{"compound": "Sn₃Te₄", "space_group": "R3̄m", "system": "As incorporated on the Sn sublattice (As(Sn)) (site 2 of 2), 1-in-12 replacement", "method": "HSE06", "remark": "doubtful: it includes the strain energy of another functional's geometry", "energy of substitution [eV]": 0.7}
{"compound": "ordered Ga₀.₆Al₀.₄As", "space_group": "C2/m", "method": "HSE06", "remark": "doubtful: it includes the strain energy of another functional's geometry", "formation enthalpy [eV atom⁻¹]": -0.1}
{"compound": "AlMo₃N₆W₂", "space_group": "P3m1", "system": "neutral W-site vacancy (V(W)) (site 1 of 2), simulation box of 48 atoms", "method": "LDA", "electronic density of states near the Fermi level (within about 0.4 eV) [states/eV per atom]": 0.488}
{"compound": "Al₈Mo₃", "space_group": "C2/m", "method": "PBEsol", "electronic density of states near the Fermi level (within about 0.4 eV) [states/eV per atom]": 0.203}
{"compound": "GaNi₂Y₂(0 1 0) surface", "space_group": "Immm", "system": "5.3 Å thick film", "method": "HSE06", "remark": "doubtful: it includes the strain energy of another functional's geometry", "surface formation energy [J/m^2]": 1.4}
{"compound": "ordered Hf₀.₈Zr₀.₂Se₁.₂Te₀.₈", "space_group": "P3m1", "system": "neutral Se self-interstitial (Seᵢ), simulation box of 45 atoms", "method": "rVV10", "electronic density of states near the Fermi level (within about 0.4 eV) [states/eV per atom]": 0.267}
{"compound": "Ga₃PtRu₂", "space_group": "P4/mmm", "method": "r2SCAN+D3(BJ)-ATM+SOC", "electronic density of states near the Fermi level (within about 0.4 eV) [states/eV per atom]": 0.442}
{"compound": "CoFe₃Ni", "space_group": "P4mm", "method": "r2SCAN", "net spin moment [μB/atom]": 2.1}
{"compound": "Cs₂KLi₃O₁₂Se₃", "space_group": "Imm2", "method": "SevenNet-0 (machine-learned potential)", "average volume per atom [Å3/atom]": 20}
{"compound": "AuCu₅(1 0 0) surface", "space_group": "Cmmm", "system": "11.0 Å thick film", "method": "LDA", "electronic density of states near the Fermi level (within about 0.2 eV) [states/eV per atom]": 0.297}
{"compound": "CuRhS₄Si", "space_group": "Imma", "system": "neutral Si self-interstitial (Siᵢ), 56-atom supercell, referenced to the pure elements", "method": "LDA", "remark": "doubtful: it includes the strain energy of another functional's geometry", "defect formation enthalpy ΔHf [eV]": 2.2}
{"compound": "Cs2ZrO3", "space_group": "Cmcm", "system": "neutral H interstitial, 36-atom cell", "method": "HSE06", "computed largest energy gap near the Fermi level [eV]": 5.139, "computed E_LUMO − E_HOMO [eV]": 0.000}
{"compound": "O₁₂V₅", "space_group": "P1", "method": "r2SCAN+rVV10", "maximum site-projected spin moment [μ_B]": 0.673}
{"compound": "fergusonite O₄TaY", "space_group": "C2/c", "system": "Ca incorporated on the Ta sublattice (Ca(Ta)), 1-in-4 replacement", "method": "r2SCAN", "total spin magnetic moment of the cell [μ_B]": 3}
{"compound": "Al₃As₂GaIn₂P₄", "space_group": "Cm", "method": "LAK", "remark": "doubtful: it includes the strain energy of another functional's geometry", "formation enthalpy [eV atom⁻¹]": -0.6}
{"compound": "ordered Y₃GeSe₁.₅S₀.₅", "space_group": "P1̄", "system": "neutral Y-site vacancy (V(Y)) (next to 1 Ge, 2 S and 3 Se), 36-atom supercell, referenced to the pure elements", "method": "r2SCAN", "defect formation enthalpy ΔHf [eV]": 2.2}
{"compound": "BaLaNO(112̄0) surface", "space_group": "R3m", "system": "5.7 Å thick film", "method": "HSE06", "surface formation energy [J/m^2]": 1.1}
{"compound": "Hf3Ge2", "space_group": "P4/mbm", "system": "Na substituting for Hf (4-fold site), 1 in 18", "method": "rMS-RPBEl", "electronic density of states near the Fermi level (within about 0.4 eV) [states/eV per atom]": 0.581}
{"compound": "Ir₂Mg₃Y₃Zn", "space_group": "P31m", "system": "La incorporated on the Y sublattice (La(Y)), 1-in-9 replacement", "method": "r2SCAN+rVV10", "electronic density of states near the Fermi level (within about 0.4 eV) [states/eV per atom]": 0.603}
{"compound": "Al₂BaPt₂", "space_group": "I4/mmm", "system": "Pd incorporated on the Pt sublattice (Pd(Pt)), Pd doping level: 25%", "method": "r2SCAN+rVV10+SOC", "electronic density of states near the Fermi level (within about 0.4 eV) [states/eV per atom]": 0.457}
{"compound": "CuSr(112̄0) surface", "space_group": "R3̄m", "system": "6.4 Å thick film", "method": "r2SCAN+SOC", "remark": "doubtful: it includes the strain energy of another functional's geometry", "surface formation energy [J/m^2]": 0.7}
{"compound": "Al₂As₆Ga₃In(1 0 0) surface", "space_group": "C2", "system": "18.2 Å thick film", "method": "r2SCAN", "ionization energy [eV]": 5.3}
{"compound": "CuGe₂PtSr(1 0 0) surface", "space_group": "I4̄m2", "system": "6.4 Å thick film", "method": "HISS", "computed band-gap energy [eV]": 0.0}
{"compound": "Cl₆K₂Pu(1 1 0) surface", "space_group": "C2/m", "system": "11.7 Å thick film", "method": "HSE06", "ionization energy [eV]": 8.2}
{"compound": "ordered Hf₀.₂₅Zr₀.₂₅Ti₀.₅Se₂", "space_group": "C2/m", "system": "sheet, number of layers: 1", "method": "rev-vdW-DF2", "work function Φ [eV]": 5.6}
{"compound": "Al₂IrNi₂RhTi₂", "space_group": "P4̄m2", "system": "Nb incorporated on the Ti sublattice (Nb(Ti)), 1-in-8 replacement", "method": "PBEsol", "electronic density of states near the Fermi level (within about 0.4 eV) [states/eV per atom]": 0.826}
{"compound": "Ba₅Ca(0 1 0) surface", "space_group": "Amm2", "system": "6.4 Å thick film", "method": "HSE06", "remark": "doubtful: it includes the strain energy of another functional's geometry", "surface formation energy [J/m^2]": 0.3}
{"compound": "HfO₂(0 0 1) surface", "space_group": "Pbcn", "system": "10.4 Å thick film", "method": "PBEsol", "surface formation energy [J/m^2]": 1.6}
{"compound": "BiNaRbTl(112̄0) surface", "space_group": "R3m", "system": "5.3 Å thick film", "method": "r2SCAN", "electron affinity [eV]": 1.6}
{"compound": "Ga₂PdSrZn", "space_group": "I4̄m2", "system": "neutral Zn on the Pd site (Zn(Pd)), simulation box of 25 atoms", "method": "vdW-DF2", "electronic density of states near the Fermi level (within about 0.4 eV) [states/eV per atom]": 0.469}
{"compound": "C40 CrSi₂", "space_group": "P6₂22", "system": "S incorporated on the Si sublattice (S(Si)), 1-in-18 replacement", "method": "r2SCAN", "energy of substitution [eV]": 2.8}
{"compound": "SrH2S2", "space_group": "P-3m1", "system": "sheet, 4 layers", "method": "HSEsol", "ionization energy [eV]": 5.9}